{"compound": "a-InGaO (In:Ga = 3:1)", "system": "O atom (bonded to 3 In; to 4 In without the defect; 3.36 Å from the defect) at interstitial H (charge +1; as a hydroxyl; nearest metals In at 2.5 Å, In at 2.7 Å, In at 2.7 Å, Ga at 2.8 Å and Ga at 2.9 Å)", "method": "HSE06 on r2SCAN geometries", "remark": "such values missed their lab check; a learned potential made the glass; includes a lasting rearrangement of the glass", "¹⁷O QCC (C_Q) [MHz]": 7.50}
{"compound": "amorphous InGaZnO4 of low density (4.75 g/cm³)", "system": "O atom (bonded to 2 Ga and 1 Zn; 3.77 Å from the defect) at an O vacancy (charge +2; the missing O was bonded to 1 In, 1 Ga and 1 Zn; nearest metals Zn at 2.0 Å, In at 2.3 Å, Ga at 2.9 Å, Zn at 3.2 Å and Ga at 3.3 Å)", "method": "HSE06 on r2SCAN geometries", "remark": "such values missed their lab check; a learned potential made the glass", "¹⁷O QCC (C_Q) [MHz]": 5.78}
{"compound": "amorphous InGaZnO_x (In/Ga/Zn molar ratio 3/2/1)", "system": "O atom (bonded to 3 In; to 4 In without the defect; 2.91 Å from the defect) at interstitial H (charge -1; as a hydroxyl; nearest metals Ga at 2.3 Å, Zn at 2.5 Å, Ga at 2.6 Å, In at 2.8 Å and In at 2.8 Å)", "method": "HSE06 on r2SCAN geometries", "remark": "such values missed their lab check; a learned potential made the glass; metals trap two of the electrons, and in HSE06 such forms are almost never as stable as charge +1; includes a lasting rearrangement of the glass", "¹⁷O QCC (C_Q) [MHz]": 5.62}
{"compound": "amorphous InGaZnO_x (In/Ga/Zn molar ratio 1/3/2)", "system": "O atom (bonded to 1 In, 1 Ga and 1 Zn; 3.51 Å from the defect) at interstitial H (charge -1; as H on metal; nearest metals Ga at 1.5 Å, Zn at 2.5 Å, In at 2.5 Å, Ga at 3.0 Å and Zn at 3.4 Å)", "method": "HSE06 on r2SCAN geometries", "remark": "such values missed their lab check; a learned potential made the glass; usually not the lowest form at this charge", "¹⁷O QCC (C_Q) [MHz]": 4.86}
{"compound": "amorphous InGaZnO_x (In/Ga/Zn molar ratio 3/1/2)", "system": "O atom (bonded to 1 In and 3 Zn at 1.92 to 2.14 Å), defect-free, quenched sample 3", "method": "r2SCAN with semicore states", "remark": "such values missed their lab check; a learned potential made the glass", "¹⁷O QCC (C_Q) [MHz]": 1.86}
{"compound": "amorphous In-Ga-Zn oxide (In:Ga:Zn = 4:1:1)", "system": "O atom (bonded to 2 In and 1 Ga; 2.87 Å from the defect) at interstitial H (charge -1; as a hydroxyl; nearest metals In at 2.6 Å, In at 2.6 Å, Zn at 2.7 Å, In at 2.8 Å and In at 2.8 Å)", "method": "r2SCAN", "remark": "such values missed their lab check; a learned potential made the glass; metals trap two of the electrons, and in HSE06 such forms are almost never as stable as charge +1", "¹⁷O QCC (C_Q) [MHz]": 5.09, "η (EFG)": 0.26}
{"compound": "amorphous In-Ga-Zn oxide (In:Ga:Zn = 5:1:3)", "system": "O atom (neighbours Ga at 1.94 Å (which has 5 O), In at 2.07 Å (5 O), In at 2.09 Å (5 O); 2.44 Å from the defect) at interstitial H (charge -1; as H on metal; nearest metals In at 1.8 Å, In at 2.3 Å, In at 2.4 Å, Zn at 2.7 Å and In at 3.4 Å)", "method": "LAK on r2SCAN geometries", "remark": "such values missed their lab check; a learned potential made the glass; usually not the lowest form at this charge; includes a lasting rearrangement of the glass", "¹⁷O QCC (C_Q) [MHz]": 4.14, "η (EFG)": 0.07}
{"compound": "a-InGaO (In:Ga = 2:1)", "system": "O atom (bonded to 3 In and 1 Ga; 3.59 Å from the defect) at an O vacancy (charge +2; the missing O was bonded to 1 In and 2 Ga; nearest metals Ga at 2.3 Å, Ga at 2.4 Å, In at 2.4 Å, Ga at 3.1 Å and Ga at 3.1 Å)", "method": "r2SCAN", "remark": "such values missed their lab check; a learned potential made the glass; the structure isn't a minimum in HSE06; includes a lasting rearrangement of the glass", "¹⁷O QCC (C_Q) [MHz]": 3.07, "η (EFG)": 0.35}
{"compound": "a-InZnO (In:Zn = 1:5)", "system": "O atom (bonded to 1 In and 3 Zn; 3.38 Å from the defect) at an O vacancy (charge 0; the missing O was bonded to 4 Zn; nearest metals Zn at 1.5 Å, Zn at 1.8 Å, Zn at 2.0 Å, Zn at 2.4 Å and Zn at 3.2 Å)", "method": "HSE06 on r2SCAN geometries", "remark": "such values missed their lab check; a learned potential made the glass", "¹⁷O QCC (C_Q) [MHz]": -2.29}
{"compound": "amorphous InGaZnO_x (In/Ga/Zn molar ratio 1/1/2)", "system": "O atom (bonded to 1 In and 3 Zn; 2.06 Å from the defect) at an O vacancy (charge +2; the missing O was bonded to 2 In and 2 Zn; nearest metals Zn at 1.7 Å, In at 2.6 Å, Ga at 3.0 Å, Zn at 3.1 Å and Zn at 3.2 Å)", "method": "r2SCAN", "remark": "such values missed their lab check; a learned potential made the glass; includes a lasting rearrangement of the glass", "¹⁷O QCC (C_Q) [MHz]": 4.14, "η (EFG)": 0.64}
{"compound": "amorphous Ga2O3", "system": "O atom (bonded to 3 Ga; 3.07 Å from the defect) at an O vacancy holding one H (charge -1; as H on metal; the missing O was bonded to 4 Ga; nearest metals Ga at 1.9 Å, Ga at 2.1 Å, Ga at 2.2 Å, Ga at 2.3 Å and Ga at 3.2 Å)", "method": "r2SCAN", "remark": "such values missed their lab check; a learned potential made the glass; metals trap two of the electrons, and in HSE06 such forms are almost never as stable as charge +1", "¹⁷O QCC (C_Q) [MHz]": 4.48, "η (EFG)": 0.45}
{"compound": "a-InGaO (In:Ga = 1:2)", "system": "O atom (bonded to 2 In and 2 Ga; 3.15 Å from the defect) at interstitial H (charge -1; as a hydroxyl; nearest metals Ga at 2.3 Å, Ga at 2.5 Å, In at 2.7 Å, Ga at 2.9 Å and In at 3.1 Å)", "method": "r2SCAN", "remark": "such values missed their lab check; a learned potential made the glass; metals trap two of the electrons, and in HSE06 such forms are almost never as stable as charge +1", "¹⁷O QCC (C_Q) [MHz]": 1.63, "η (EFG)": 0.77}